According to DFT-r2SCAN, neutral antisite antimony on the gallium sublattice (Sb_Ga) in gallium antimonide (space group I-4m2, No. 119) (supercell of 32 atoms) has a density of electronic states g(E) within roughly 0.4 eV on either side of the Fermi level of 0.382 states/eV per atom.
According to DFT-PBE, a platinum substitutional on nickel (Pt_Ni) in Co1 Ni3 Si8 (space group Pm-3m, No. 221) (substituted fraction x = 1/6) has a density of electronic states g(E) within roughly 0.4 eV on either side of the Fermi level of 0.227 states/eV per atom.
According to LAK, In substituting for Al (next to 1 N) in GaAl3N3P (space group P3m1) (1 in 12) has a density of electronic states g(E) within roughly 0.4 eV on either side of the Fermi level of 0.051 states/eV per atom.
According to PW91, an oxygen substitutional on nitrogen (O_N) in Mo1 N2 W1 (space group P-6m2, No. 187) (+1% equibiaxial strain parallel to (0001), O doping level 25%) has a density of electronic states g(E) within roughly 0.4 eV on either side of the Fermi level of 0.585 states/eV per atom.